Computed values

GGA-PBE gives the (100) surface plane of nadorite (PbSbO2Cl) (5.7 Å thick film) an electron affinity χ of 4.25 eV.

SevenNet-0+D3(BJ) (machine-learned potential) predicts that the neutral point defect Va_Al in InAlO3 (space group P63/mmc) (supercell size: 30 atoms, reference: pure elements) has an energy of formation of 11.54 eV.

DFT-LDA predicts that the (010) surface plane of SnSi5 (space group Imm2) (H-passivated thin film, t = 11.9 Å) has a computed minimum direct band gap of 0.532 eV.

GGA-PBE predicts that the (11-20) surface plane of InGaPSb (space group P3m1) (8.4 Å thick film) has a computed minimum direct band gap of 1.137 eV.

PET-OMAD-S (machine-learned potential) gives RuMo3Si8 (space group Cmmm) a volume per atom of 14.9 Å³ per atom.

GGA-PBE predicts that the (10-10) surface of wurtzite GaN (space group P63mc) (8.3 Å film) has a computed bandgap of 1.72 eV. Experiment gives bulk GaN (wurtzite, P63mc) a band gap of 3.4 eV (at Γ).

rev-vdW-DF2 predicts that the point defect Ti_W in WMoSe2Te2 (space group P3m1) (site fraction 1/4) (remark: doubtful) has a net spin magnetisation per cell of 0.372 Bohr magnetons and a largest local spin magnetic moment μ_spin of 0.100 Bohr magnetons.

PET-OMat-S+D3(BJ) (machine-learned potential) predicts that the neutral point defect Va_Te in Mo2Se3Te (space group Pmm2) (supercell size: 24 atoms, reference: pure elements) has an energy of formation of 2.79 eV.

r2SCAN meta-GGA predicts that a two-dimensional crystal of Mo4Te3SSe4 has a conduction-band effective mass of 0.61 mₑ.

DFT-LDA predicts that the neutral point defect Va_Sb in InAlNSb (space group P3m1) (supercell size: 36 atoms, reference: pure elements) (remark: doubtful: it includes the strain energy of another functional's geometry) has an energy of formation of 1.39 eV.

GGA-PBE gives a neutral Cu vacancy (9-fold site) in Cu2Sb (space group P4/nmm) (24-atom cell) a mean radial displacement of the defect's first coordination shell (positive outward) of -0.032 Å and a maximum change in position of a host atom of 0.079 Å.

GGA-PBEsol gives the neutral point defect Va_Ni in WNi (space group P4/mmm) (W-rich environment, 32 atoms per supercell) an energy of formation of 2.55 eV.